PBEsol run on Pt2AgGa in P4/mmm, Ge substituting for Ga, 1 in 8 finished: substitution energy = 0.81 eV
PET-OMAD-S+D3(BJ) (machine-learned potential) run on Ga2Te5 in C2/m finished: compression modulus = 34 GPa
PET-OMat-S (machine-learned potential) run on yttrium zinc nitride Y3ZnN in Pnma, Ga_Zn, 1 in 8 finished: substitution energy = -0.70 eV
LDA run on intermetallic PtZn3 in I4/mmm, Ir_Pt, 1 in 9 finished: electronic density of states near the Fermi level (within about 0.4 eV) = 0.235 states/eV per atom